DFT (r2SCAN) gives Ca3Sc4O8 (space group C2/m) a mass per unit volume of 3.92 g/cm³, an energy above the convex hull of competing phases of 62 meV per atom, a cohesive energy of 6.39 eV/atom and a density of states at the Fermi level of 0.21 per eV per atom.
r2SCAN+rVV10 predicts that SrCu2Se6 (space group Pnnm) has a mass per unit volume of 5.49 g/cm³, an energy above the convex hull of competing phases of 85 meV per atom, a cohesive energy of 3.48 eV/atom and a density of states at the Fermi level of 0.36 per eV per atom.
DFT (r2SCAN) predicts that CsAuZn (space group R-3m, No. 166) has a mass per unit volume of 6.34 g/cm³, a cohesive energy of 2.09 eV/atom and a density of states at the Fermi level of 0.34 per eV per atom.
DFT (r2SCAN) gives Mo2NiP3 (space group P6_3/mmc, No. 194) a mass per unit volume of 6.92 g/cm³, an energy above the convex hull of competing phases of -2 meV per atom, a cohesive energy of 5.00 eV/atom and a density of states at the Fermi level of 0.27 per eV per atom.
DFT (r2SCAN) gives CdZnAs2P2 (space group C222_1, No. 20) a mass per unit volume of 4.93 g/cm³, an energy above the convex hull of competing phases of 64 meV per atom and a cohesive energy of 2.69 eV/atom.
r2SCAN+rVV10 gives RaSnS3 (space group P6_3/mmc, No. 194) a mass per unit volume of 5.55 g/cm³ and a cohesive energy of 4.15 eV/atom.
DFT (r2SCAN) predicts that InGaSe3S2 (space group Cc, No. 9) has a mass per unit volume of 4.32 g/cm³, an energy above the convex hull of competing phases of 60 meV per atom and a cohesive energy of 3.16 eV/atom.
DFT (r2SCAN) gives Cs2RbAg (space group P21/m) a mass per unit volume of 2.60 g/cm³, an energy above the convex hull of competing phases of 38 meV per atom, a cohesive energy of 1.22 eV/atom and a density of states at the Fermi level of 0.63 per eV per atom.
DFT-PBEsol gives Ti9Ge7 (space group P312, No. 149) a mass per unit volume of 6.19 g/cm³, an energy above the convex hull of competing phases of 137 meV per atom and a density of states at the Fermi level of 0.88 per eV per atom.
DFT (r2SCAN) predicts that AlTiTaO6 (space group P4_2nm, No. 102) has a mass per unit volume of 6.29 g/cm³, an energy above the convex hull of competing phases of 25 meV per atom and a cohesive energy of 6.92 eV/atom.
DFT (r2SCAN) predicts that Ag3Zn5Al3 (space group R3m) has a mass per unit volume of 7.10 g/cm³, an energy above the convex hull of competing phases of 40 meV per atom, a cohesive energy of 2.43 eV/atom and a density of states at the Fermi level of 0.27 per eV per atom.
DFT (r2SCAN) predicts that SrCr2O4 (space group Pnma, No. 62) has a mass per unit volume of 5.56 g/cm³, an energy above the convex hull of competing phases of 45 meV per atom and a cohesive energy of 5.51 eV/atom.
DFT (r2SCAN) predicts that Ni3Si2 (space group Cmcm, No. 63) has a mass per unit volume of 6.66 g/cm³, an energy above the convex hull of competing phases of 72 meV per atom, a cohesive energy of 5.08 eV/atom and a density of states at the Fermi level of 0.34 per eV per atom. Experimentally, Ni3Si2 (orthorhombic, Cmc21) has a density of 6.75 g/cm³.
optB86b-vdW gives Nb3WTe7Se (space group R3m, No. 160) a mass per unit volume of 7.77 g/cm³, an energy above the convex hull of competing phases of 55 meV per atom and a density of states at the Fermi level of 0.89 per eV per atom.
r2SCAN+rVV10 gives LiBa2InTe3 (space group P6_3mc, No. 186) a mass per unit volume of 5.11 g/cm³, an energy above the convex hull of competing phases of 78 meV per atom and a cohesive energy of 3.76 eV/atom.
vdW-DF3-opt2 gives HfWTe2 (space group P2_1/m, No. 11) a mass per unit volume of 10.34 g/cm³, an energy above the convex hull of competing phases of 530 meV per atom and a density of states at the Fermi level of 0.33 per eV per atom.
r2SCAN+rVV10 gives Sc8Sb7Te (space group Fm-3m, No. 225) a mass per unit volume of 5.53 g/cm³, an energy above the convex hull of competing phases of 0 meV per atom, a cohesive energy of 4.66 eV/atom and a density of states at the Fermi level of 0.22 per eV per atom.
DFT (r2SCAN) gives Ti4V5MnFe14Si8 (space group F-43m, No. 216) a mass per unit volume of 6.93 g/cm³, an energy above the convex hull of competing phases of 51 meV per atom, a cohesive energy of 5.04 eV/atom and a density of states at the Fermi level of 0.21 per eV per atom.
r2SCAN+rVV10 gives LiPtSe (space group F-43m, No. 216) a mass per unit volume of 9.15 g/cm³, an energy above the convex hull of competing phases of 362 meV per atom, a cohesive energy of 3.97 eV/atom and a density of states at the Fermi level of 0.49 per eV per atom.
DFT (r2SCAN) gives Bi3V3O11 (space group R-3, No. 148) a mass per unit volume of 7.82 g/cm³, an energy above the convex hull of competing phases of 61 meV per atom and a cohesive energy of 5.11 eV/atom.
DFT (r2SCAN) predicts that TiTaNb2C2N2 (space group R-3m, No. 166) has a mass per unit volume of 9.08 g/cm³, an energy above the convex hull of competing phases of 65 meV per atom, a cohesive energy of 7.39 eV/atom and a density of states at the Fermi level of 0.37 per eV per atom.
r2SCAN+rVV10 predicts that Cu3ZnPo4 (space group I-42m) has a mass per unit volume of 8.08 g/cm³, an energy above the convex hull of competing phases of 171 meV per atom, a cohesive energy of 2.89 eV/atom and a density of states at the Fermi level of 0.61 per eV per atom.
DFT (r2SCAN) gives Ag7AsSe2S4 (space group P2_13, No. 198) a mass per unit volume of 6.14 g/cm³, an energy above the convex hull of competing phases of -5 meV per atom and a cohesive energy of 3.00 eV/atom.
DFT (r2SCAN) gives Nb3C2H (space group Immm, No. 71) a mass per unit volume of 7.68 g/cm³, an energy above the convex hull of competing phases of -3 meV per atom, a cohesive energy of 6.76 eV/atom and a density of states at the Fermi level of 0.26 per eV per atom.